First-principles data

Task: estimate the r2SCAN result for Ru2Ir3ZnAlSi3 (space group C2/m).
Answer: net magnetization 0.00 μB/atom

Task: estimate the r2SCAN result for TiFeCo$_2$ (space group P4/mmm, #123).
Answer: net magnetization 1.39 μB/atom

Q: What does r2SCAN give for ScH$_2$I (space group Pcca, #54)?
A: The net magnetization is 0.00 μB/atom.

Task: estimate the r2SCAN+rVV10 result for MnCr$_{22}$VO$_{72}$ (space group Pm, #6).
Answer: net magnetization 0.00 μB/atom

Q: What does r2SCAN give for PtSi$_2$ (space group P2$_1$/c, #14)?
A: The net magnetization is 0.00 μB/atom.

Q: What does r2SCAN give for V$_4$Pd$_2$C$_3$ (space group R-3m, #166)?
A: The net magnetization is 0.00 μB/atom.

Task: estimate the HSEsol result for Pb$_{31}$Se$_{32}$S (space group C2/m, #12).
Answer: net magnetization 0.00 μB/atom

Task: estimate the r2SCAN+rVV10 result for Ba$_2$(PO$_4$)I (space group P2$_1$/c, #14).
Answer: net magnetization 0.00 μB/atom